scalar-relativistic r²SCAN run on Ca–V pair (neutral atoms, isolated), lowest electronic state found, spin-unrestricted finished: expectation value of S² (0.2 Å apart) = 0.75, expectation value of S² (0.25 Å apart) = 0.78, expectation value of S² (0.3 Å apart) = 0.77, expectation value of S² (0.35 Å apart) = 0.79, expectation value of S² (0.4 Å apart) = 0.75, expectation value of S² (0.45 Å apart) = 0.75
scalar-relativistic r²SCAN run on K–In pair (neutral atoms, isolated), lowest electronic state found, spin-unrestricted finished: expectation value of S² (1.2 Å apart) = 2.01, expectation value of S² (1.3 Å apart) = 2.01, expectation value of S² (1.4 Å apart) = 2.01, expectation value of S² (1.5 Å apart) = 2.01, expectation value of S² (1.6 Å apart) = 2.01, expectation value of S² (1.8 Å apart) = 2.01
scalar-relativistic r²SCAN run on Rh–La pair (neutral atoms, isolated), lowest electronic state found, spin-unrestricted finished: expectation value of S² (0.8 Å apart) = 2.06, expectation value of S² (0.9 Å apart) = 0.00, expectation value of S² (1 Å apart) = 0.00, expectation value of S² (1.1 Å apart) = 0.00, expectation value of S² (1.2 Å apart) = 0.00, expectation value of S² (1.3 Å apart) = 0.00
scalar-relativistic r²SCAN run on B–Ne pair (neutral atoms, isolated), lowest electronic state found, spin-unrestricted finished: expectation value of S² (1.2 Å apart) = 0.76, expectation value of S² (1.3 Å apart) = 0.76, expectation value of S² (1.4 Å apart) = 0.76, expectation value of S² (1.5 Å apart) = 0.76, expectation value of S² (1.6 Å apart) = 0.76, expectation value of S² (1.8 Å apart) = 0.76
scalar-relativistic r²SCAN run on an isolated pair of neutral P and S atoms, lowest electronic state found, spin-unrestricted finished: expectation value of S² (0.125 Å apart) = 0.75, expectation value of S² (0.15 Å apart) = 0.75, expectation value of S² (0.2 Å apart) = 0.75, expectation value of S² (0.25 Å apart) = 0.75, expectation value of S² (0.3 Å apart) = 0.75, expectation value of S² (0.35 Å apart) = 0.75
scalar-relativistic r²SCAN run on an isolated pair of neutral Al and Ir atoms, lowest electronic state found, spin-unrestricted finished: expectation value of S² (1.2 Å apart) = 0.48, expectation value of S² (1.3 Å apart) = 0.34, expectation value of S² (1.4 Å apart) = 0.10, expectation value of S² (1.5 Å apart) = 0.00, expectation value of S² (1.6 Å apart) = 2.03, expectation value of S² (1.8 Å apart) = 2.03
scalar-relativistic r²SCAN run on B–Cd pair (neutral atoms, isolated), lowest electronic state found, spin-unrestricted finished: expectation value of S² (1.5 Å apart) = 3.77, expectation value of S² (1.6 Å apart) = 3.77, expectation value of S² (1.8 Å apart) = 0.82, expectation value of S² (2 Å apart) = 0.86, expectation value of S² (2.2 Å apart) = 0.84
scalar-relativistic r²SCAN run on Pd–Ag pair (neutral atoms, isolated), lowest electronic state found, spin-unrestricted finished: expectation value of S² (2.4 Å apart) = 0.75
scalar-relativistic r²SCAN run on an isolated pair of neutral Sc and Br atoms, lowest electronic state found, spin-unrestricted finished: expectation value of S² (2 Å apart) = 2.00, expectation value of S² (2.2 Å apart) = 2.00
scalar-relativistic r²SCAN run on Al–Ar pair (neutral atoms, isolated), lowest electronic state found, spin-unrestricted finished: expectation value of S² (1.5 Å apart) = 0.77, expectation value of S² (1.6 Å apart) = 0.77, expectation value of S² (1.8 Å apart) = 0.77, expectation value of S² (2 Å apart) = 0.77, expectation value of S² (2.2 Å apart) = 0.77, expectation value of S² (2.4 Å apart) = 0.77
scalar-relativistic r²SCAN run on S–La pair (neutral atoms, isolated), lowest electronic state found, spin-unrestricted finished: expectation value of S² (0.6 Å apart) = 0.76, expectation value of S² (0.7 Å apart) = 0.75, expectation value of S² (0.8 Å apart) = 0.76, expectation value of S² (0.9 Å apart) = 0.82, expectation value of S² (1 Å apart) = 0.75, expectation value of S² (1.1 Å apart) = 3.76
scalar-relativistic r²SCAN run on Co–Rh pair (neutral atoms, isolated), lowest electronic state found, spin-unrestricted finished: expectation value of S² (1.3 Å apart) = 2.16, expectation value of S² (1.4 Å apart) = 2.06, expectation value of S² (1.5 Å apart) = 2.02, expectation value of S² (1.6 Å apart) = 6.02, expectation value of S² (1.8 Å apart) = 6.03, expectation value of S² (2 Å apart) = 6.05
scalar-relativistic r²SCAN run on an isolated pair of neutral Sr and Os atoms, lowest electronic state found, spin-unrestricted finished: expectation value of S² (0.35 Å apart) = 2.11, expectation value of S² (0.4 Å apart) = 2.01, expectation value of S² (0.45 Å apart) = 0.00, expectation value of S² (0.5 Å apart) = 0.00, expectation value of S² (0.6 Å apart) = 0.00, expectation value of S² (0.7 Å apart) = 0.00
scalar-relativistic r²SCAN run on K–Mo pair (neutral atoms, isolated), lowest electronic state found, spin-unrestricted finished: expectation value of S² (1.2 Å apart) = 3.76, expectation value of S² (1.3 Å apart) = 3.76, expectation value of S² (1.4 Å apart) = 3.76, expectation value of S² (1.5 Å apart) = 3.77, expectation value of S² (1.6 Å apart) = 3.78, expectation value of S² (1.8 Å apart) = 8.79
scalar-relativistic r²SCAN run on Li–Xe pair (neutral atoms, isolated), lowest electronic state found, spin-unrestricted finished: expectation value of S² (0.8 Å apart) = 0.76, expectation value of S² (0.9 Å apart) = 0.75, expectation value of S² (1 Å apart) = 0.75, expectation value of S² (1.1 Å apart) = 0.75, expectation value of S² (1.2 Å apart) = 0.75, expectation value of S² (1.3 Å apart) = 0.75
scalar-relativistic r²SCAN run on Y–Ag pair (neutral atoms, isolated), lowest electronic state found, spin-unrestricted finished: expectation value of S² (0.3 Å apart) = 2.03, expectation value of S² (0.35 Å apart) = 2.02, expectation value of S² (0.4 Å apart) = 0.78, expectation value of S² (0.45 Å apart) = 2.03, expectation value of S² (0.5 Å apart) = 1.01, expectation value of S² (0.6 Å apart) = 6.01